{"formula": "tetragonal CaZn7Sn8As16(114) slab", "sg": "I-4, no. 82", "xc": "r2SCAN", "surface energy γ [J m-2]": 0.65}
{"formula": "beta-Rb2CO3", "xc": "r2SCAN", "depth of the in-gap state of the self-trapped hole [eV]": 1.87, "self-trapping energy for holes [eV]": 0.845}
{"formula": "ε-InSe(10-12) slab", "xc": "r2SCAN+rVV10", "remark": "may be polar", "surface energy γ [J m-2]": 0.68}
{"formula": "Heusler LuCu2In", "xc": "r2SCAN", "net magnetization [μB per atom]": 0.00}
{"formula": "monoclinic TeS4O14", "sg": "P2_1/c, no. 14", "xc": "r2SCAN+rVV10", "mean atomic volume [Å3/atom]": 13.1}
{"formula": "tetragonal ThNBr(001) slab", "sg": "P4/nmm, no. 129", "xc": "the study of adsorption in HSE06+D4 (starting from r2SCAN+rVV10's structures)", "HSE06+D4 adsorption energy of hydrogen [eV]": 2.14}
{"formula": "rhombohedral LiGa(CO3)2", "sg": "R-3, no. 148", "xc": "r2SCAN+rVV10", "D_calc [g/cc]": 3.70, "energy relative to competing phases [meV atom⁻¹]": -58, "cohesive energy [eV atom⁻¹]": 5.52}
{"formula": "trigonal MnAs2O6", "sg": "P-31m, no. 162", "xc": "r2SCAN+rVV10", "bulk modulus [GPa]": 161}
{"formula": "tetragonal MgInGaS4", "sg": "I-4, no. 82", "xc": "r2SCAN+rVV10", "mean atomic volume [Å3/atom]": 23.1}
{"formula": "ZrCd7Sb16", "sg": "C2", "xc": "r2SCANh", "calculated E_gap [eV]": 0.00}
{"formula": "rhombohedral Bi6MoO12", "sg": "R-3, no. 148", "xc": "DD-RSH-CAM with spin-orbit coupling", "calculated energy by which the lowest direct gap exceeds the band gap with the DD-RSH-CAM functional [eV]": 0.27}
{"formula": "α-BeSO4", "xc": "r2SCAN+rVV10", "bulk modulus [GPa]": 39}